LDA run on Ta2NbC3 [Immm] (remark: doubtful: it includes the strain energy of another functional's geometry) finished: energy of formation = -0.72 eV/atom